DFT results

With hybrid DFT (HSE06), we obtain for Au on Si's site next to interstitial Mn in diamond cubic Si (space group Fd-3m) (charge 0, spin 2, about Cs symmetry, nucleus: Si with 3 Si at 2.33 to 2.38 Å, 1 Au at 2.44 Å and 1 Mn at 2.77 Å, 2.77 Å from the atom with the most spin) (remark: sensitive to the k-mesh; the isotropic part lacks core polarization) a smallest-magnitude principal value of the ²⁹Si hyperfine tensor of -8.87 MHz, a ²⁹Si A-tensor principal component of second-largest magnitude of -10.1 MHz and a ²⁹Si principal hyperfine coupling constant of largest magnitude of -14.9 MHz.

Calculations on a nitrogen substitutional on carbon paired with carbon on the silicon site in 3C-SiC (3C polytype, charge 0, spin 1/2, about C3v symmetry, nucleus: Si with 4 C at 1.87 to 1.94 Å, 3.05 Å from the atom with the most spin, mean of 6 alike) with hybrid DFT (HSE06) (remark: the isotropic part lacks core polarization) yield a smallest-magnitude principal value of the ²⁹Si hyperfine tensor of -10.2 MHz, a ²⁹Si A-tensor principal component of second-largest magnitude of -10.9 MHz and a ²⁹Si principal hyperfine coupling constant of largest magnitude of -16.6 MHz.

Calculations on a titanium substitutional on silicon paired with silicon on the nitrogen site in β-Si3N4 (charge +3, spin 1, on the N site with 3 Si at a mean 1.74 Å, about Cs symmetry, nucleus: Si with 3 N at 1.70 to 1.75 Å, 2.71 Å from the atom with the most spin, mean of 2 alike) with hybrid DFT (HSE06) (remark: the isotropic part lacks core polarization) yield a smallest-magnitude principal value of the ²⁹Si hyperfine tensor of -6.31 MHz, a ²⁹Si A-tensor principal component of second-largest magnitude of -6.99 MHz and a ²⁹Si principal hyperfine coupling constant of largest magnitude of -14.0 MHz.

With hybrid DFT (HSE06), we obtain for a tin substitutional on silicon paired with a hafnium substitutional on silicon in alpha-quartz SiO2 (charge +1, spin 1/2, about C1 symmetry, nucleus: Si with 4 O at 1.60 to 1.62 Å, 4.67 Å from the atom with the most spin) (remark: the isotropic part lacks core polarization) a smallest-magnitude principal value of the ²⁹Si hyperfine tensor of 0.38 MHz, a ²⁹Si A-tensor principal component of second-largest magnitude of 0.73 MHz and a ²⁹Si principal hyperfine coupling constant of largest magnitude of 0.75 MHz.

Calculations on interstitial vanadium (V, which isn't a vacancy) in zinc-blende SiGe (space group F-43m) (an ordered alloy, charge +2, spin 3/2, about Td symmetry, nucleus: Si with 4 Ge at 2.39 to 2.47 Å and 1 V at 2.51 Å, 2.51 Å from the atom with the most spin, mean of 4 alike) with hybrid DFT (HSE06) (remark: the isotropic part lacks core polarization) yield a smallest-magnitude principal value of the ²⁹Si hyperfine tensor of 16.2 MHz, a ²⁹Si A-tensor principal component of second-largest magnitude of 16.2 MHz and a ²⁹Si principal hyperfine coupling constant of largest magnitude of 16.6 MHz.